ZrPd2Au (space group I4/mmm), (112) surface; GGA-PBE; C adsorption energy (PBE) 3.52 eV; O adsorption energy (PBE) -0.55 eV; E_ads(C) − E_ads(O) (PBE) 4.07 eV
InOBr (001) (space group No. 59); HSE06, with the vacuum from r²SCAN+rVV10; ionisation energy calculated with HSE06 7.91 eV; HSE06 electron affinity of the most stable surface 4.59 eV
Ba2ThO4 (space group No. 55); r²SCAN; calculated minimum direct energy gap 3.72 eV
IrInSn (space group No. 216); r²SCAN; ΔE_f -0.29 eV per atom
Rb2Cu7Te2S4 (space group No. 35); r²SCAN; ΔE_f -0.49 eV per atom
GaAs with 35% AlAs, doped with 10^19 cm⁻³ Be, grown at 875 °C with anion share 0.6; VASP (PBEsol with hybrid band edges); log₁₀(p/cm⁻³) 19.00; acceptor ionization energy 0.0373 eV; solute supersaturation Δμ -0.377 eV
Bi2HgS4 (space group No. 12); r²SCAN; ΔE_f -0.36 eV per atom
MoS2, doped with 10^20.67 cm⁻³ Nb, grown at 1100 °C with anion share 0.95; VASP (PBEsol) (remark: an upper limit); decimal logarithm of the compensation charge density in cm⁻³ 12